Simulation summary

rearranged form of fluorinated β-Ga2O3(010), with terminal F and bridging F, recoil ejection of O from the surface, O recoil perpendicular to and away from the surface, site 3.01 Å below the outermost atom, 4 O–Ga surface bonds, cell area 1.37 nm², 0 K by r2SCAN (remark: not checked against measurements) -> ΔE for removal of neutral O to infinity (all atoms frozen) 8.29 eV
I-modified (100) Si (2×1 reconstruction, starting termination of one H per dimer atom, 3.4 I-for-H substitutions per nm²), recoil ejection of I from the surface, outermost I atom with 1 I-Si bond to the surface, recoil along the outward surface normal, 1.18 nm² cell, 0 K by r²SCAN+rVV10 on r²SCAN geometries (remark: the same calculation in r2SCAN missed its lab check on differences between elements' cohesive energies) -> ΔE for removal of neutral I to infinity (all atoms frozen) 3.25 eV
O-modified Ru(0001) (4.0 O nm⁻² added to the bare surface), recoil ejection of Ru from the surface, Ru kicked along the outward surface normal, bonded to the surface by 9 Ru-Ru and 1 Ru-O bonds, 1.13 Å beneath the topmost atom, 0.76 nm² supercell, T = 0 K by r2SCAN (remark: this method missed its lab check on differences between elements' cohesive energies) -> ΔE for removal of neutral Ru to infinity (all atoms frozen) 8.68 eV
m-HfO2(001) (bare, reconstructed), recoil ejection of O from the surface, O recoil perpendicular to and away from the surface, site 1.59 Å below the outermost atom, 3 O–Hf surface bonds, cell area 1.06 nm², 0 K by r²SCAN+rVV10 on r²SCAN geometries (remark: not checked against measurements) -> ΔE for removal of neutral O to infinity (all atoms frozen) 9.96 eV
Cl-modified Cu(110) (8.4 Cl nm⁻² added to the bare surface), recoil ejection of Cl from the surface, Cl recoil perpendicular to and away from the surface, site 0.41 Å below the outermost atom, 3 Cl–Cu surface bonds, cell area 0.72 nm², 0 K by PBEsol on r²SCAN geometries (remark: the same calculation in r2SCAN missed its lab check on differences between elements' cohesive energies) -> ΔE for removal of neutral Cl to infinity (all atoms frozen) 3.40 eV
H-modified W(110) (28.3 H nm⁻² added to the bare surface), recoil ejection of WH from the surface, kick away from the surface along its normal, on WH as a whole, 10 W-W and 4 W-H anchoring bonds, W 1.73 Å below the topmost atom, 0.85 nm² cell, 0 K by RPBE on r²SCAN geometries (remark: the same calculation in r2SCAN missed its lab check on differences between elements' cohesive energies) -> frozen-geometry removal energy E_rem of neutral WH 9.21 eV
single-layer MoS2 loaded with 8.6 nm⁻² of added O, recoil ejection of SO from the surface, SO recoiling as a unit along the outward normal, bound to the surface by 2 S–O bonds, its S initially 3.25 Å below the uppermost atom, 1.40 nm² supercell at 0 K by r²SCAN+rVV10 on r²SCAN geometries (remark: not checked against measurements) -> frozen-geometry removal energy E_rem of neutral SO 4.83 eV
fluorinated α-Al2O3(1-102) with 8.2 terminal F and 8.2 bridging F per nm², recoil ejection of AlF3 from the surface, whole AlF3 group kicked away from the surface along its normal, ligands shared with neighbours included, 3 Al-O and 4 F-Al surface bonds, Al 1.57 Å below the topmost atom, 1.22 nm² slab cell at 0 K by PBEsol on r²SCAN geometries (remark: not checked against measurements) -> frozen-geometry removal energy E_rem of neutral AlF3 10.50 eV